Q: What does v2-sregTM give for In5CN4 (I4/m)?
A: The calculated VBM–CBM gap is 0.0 eV.

Q: What does r²SCAN give for Y2MnS4 (Cmc21, #36) (remark: not the ground state)?
A: The lattice constant a is 3.789 Å, the b is 12.42 Å and the c lattice constant is 12.84 Å.

Q: What does GGA-PBEsol give for Zn3Tl2Se6 (R3)?
A: The volume per atom is 25 Å³ per atom.

Q: What does r2SCAN+D3(BJ) give for an ultrathin sheet of Sn3S5Se (P31m, #157) (2 layers)?
A: The calculated minimum direct band gap is 1.756 eV.